With transition-state theory with Eckart tunneling on ωB97M-V//ωB97X-D3(BJ), we obtain for the gas-phase protolysis NiCp(NO) + HI → NiI(NO) + CpH (remark: this method missed its lab check on rates; spin-contaminated) a log10 of the per-collision reaction probability at 100 °C in the high-pressure limit of -14.0, a log10 of the per-collision reaction probability at 200 °C in the high-pressure limit of -11.6, a log10 of the per-collision reaction probability at 300 °C in the high-pressure limit of -10.0 and a log10 of the per-collision reaction probability at 400 °C in the high-pressure limit of -8.8.
With transition-state theory with Eckart tunneling on ωB97M-V//ωB97X-D3(BJ), we obtain for the gas-phase formation of SiCl2(NH2)2 and H2 from SiHCl2NH2 and NH3 by protonolysis (remark: this method missed its lab check on rates) a log10 of the per-collision reaction probability at 100 °C in the high-pressure limit of -22.6, a log10 of the per-collision reaction probability at 200 °C in the high-pressure limit of -19.1, a log10 of the per-collision reaction probability at 300 °C in the high-pressure limit of -16.7 and a log10 of the per-collision reaction probability at 400 °C in the high-pressure limit of -15.0.